Crystal; Symmetry; Method; net spin moment [μ_B/atom]
Rh2TiTe4; C2/m; r2SCAN+rVV10; 0.00
NpCu4Al8; #139; DFT-r2SCAN; 0.00